Simulation summary

GGA-PBEsol predicts that RuRhGa2 (space group P4/mmm) has an enthalpy of formation of -0.55 eV per atom.
TPSS gives tetragonal ZrSc3In2Al2 (space group I4mm) (remark: doubtful: it includes the strain energy of another functional's geometry) an enthalpy of formation of -0.43 eV per atom.
PBEsol+D3(BJ) predicts that monoclinic K2HgSiSSe3 (space group Cm) (remark: doubtful: it includes the strain energy of another functional's geometry) has an enthalpy of formation of -0.74 eV per atom.
r²SCAN predicts that orthorhombic Pt2Rh3Au4 (space group Fmm2) has an enthalpy of formation of 0.12 eV per atom.
LDA gives orthorhombic Al4TiGeO10 (space group Amm2) (remark: doubtful: it includes the strain energy of another functional's geometry) an enthalpy of formation of -3.17 eV per atom.
GGA-PBEsol gives tetragonal RbMgP (space group P4/nmm) an enthalpy of formation of -0.64 eV per atom.
HSE06 predicts that SrZnGeS4 (space group I-4) has an enthalpy of formation of -1.11 eV per atom.
HSE06 gives rhombohedral B5N2As3 (space group R3m) an enthalpy of formation of 0.15 eV per atom.